DFT results

- supported Sb_3 cluster on bare MgO(100), lowest-energy 2D structure, lying flat: r2SCAN+rVV10 (remark: the flat form isn't level) shortest Sb-Sb distance within the cluster 2.75 Å, shortest distance to a surface O atom 2.23 Å, net Bader charge on the cluster -0.18 e, net Hirshfeld spin moment on the cluster 0.9 μB, adhesion energy against the free cluster frozen in this shape (positive if bound) 1.29 eV
- 5-atom Sb cluster on TiN(111) terminated by a complete O layer at the positions of the next N layer, energetically best mounded or standing shape: r2SCAN+rVV10 (remark: an idealized termination) shortest Sb-Sb distance within the cluster 2.81 Å, shortest distance to a surface O atom 2.22 Å, net Bader charge on the cluster 0.86 e, net Hirshfeld spin moment on the cluster 0.0 μB, adhesion energy against the free cluster frozen in this shape (positive if bound) 1.90 eV